Formula; Case; Method; Remark; Result
gas-phase reaction Mn(MeCp)(CO)3 → Mn(MeCp)(CO)2 + CO; -; r2SCAN-D4//PBE0-D3(BJ); "this method missed its lab check; a ground state's spin is unsure"; bond dissociation enthalpy at 298 K 240.0 kJ mol⁻¹
the gas-phase reaction PH2(OiPr) → PH2 + OiPr; -; r2SCAN-D4//PBE0-D3(BJ); not checked against measurements; bond dissociation enthalpy at 298 K 306.3 kJ mol⁻¹
gas-phase reaction Zr(NEtMe)(OMe)3 → Zr(OMe)3 + NEtMe; -; r2SCAN-D4//PBE0-D3(BJ); not checked against measurements; bond dissociation enthalpy at 298 K 330.2 kJ mol⁻¹
the gas-phase reaction AlCl2(OPh) → AlCl2 + OPh; -; ωB97M-V//PBE0-D3(BJ); not checked against measurements; "bond dissociation enthalpy at 298 K 404.4 kJ mol⁻¹; Gibbs free energy of reaction at 298 K and 1 bar 354 kJ mol⁻¹; Gibbs free energy of reaction at 500 K and 1 bar 318 kJ mol⁻¹; Gibbs free energy of reaction at 700 K and 1 bar 281 kJ mol⁻¹"
gas-phase reaction GaMe2(tBu) → GaMe2 + tBu; -; ωB97M(2)//PBE0-D3(BJ); not checked against measurements; bond dissociation enthalpy at 298 K 275.4 kJ mol⁻¹
gas-phase reaction Sb(SiMe3)3 → Sb(SiMe3)2 + SiMe3; -; CCSD(T)//PBE0-D3(BJ); -; bond dissociation enthalpy at 298 K 271.9 kJ mol⁻¹
gas-phase reaction BCl3(C2H4) → BCl3 + C2H4; -; PBE0-D3(BJ); "this method missed its lab check; a ligand is only loosely held"; "bond dissociation enthalpy at 298 K 7.1 kJ mol⁻¹; reaction entropy change at 298 K, 1 bar 102 J/(mol K)"
the gas-phase reaction GaH3(thf) → GaH3 + THF; thf: tetrahydrofuran; r2SCAN-D4//PBE0-D3(BJ); this method missed its lab check; bond dissociation enthalpy at 298 K 72.7 kJ mol⁻¹